PBEsol ΔSCF on r²SCAN+rVV10 geometries predicts that a surface Hf atom (bonded to 6 O, and to F of the adsorbate; 1.3 Å below the adsorbate-free surface's top heavy atom; one of 2 alike) beside intact adsorbed BF3 on bare m-HfO2(-111) surface (adsorbed at an areal density of 0.76/nm²) (remark: its lab check passed, but had no case like this; its calibration, in a metal, may not carry over; less sure for a transition metal in a compound) has a core-level Hf 4f7/2 binding energy (from the vacuum level of the adsorbate-free surface, calibrated to one measured line) of 21.47 eV.

HSE06 ΔSCF on r²SCAN+rVV10 geometries predicts that a Hf atom (bonded to 4 O, and to F of the surface) of intact adsorbed Hf(OMe)4 on (0001) face of beta-Si3N4 with surface densities of 6.0 nm⁻² F and 6.0 nm⁻² NH (adsorbed at an areal density of 0.67/nm²) (remark: its lab check passed, but had no case like this; its calibration, in a metal, may not carry over; at best metastable, as a reacted form is lower; less sure for a transition metal in a compound) has a core-level Hf 4f7/2 binding energy (from the vacuum level of the adsorbate-free surface, calibrated to one measured line) of 21.41 eV.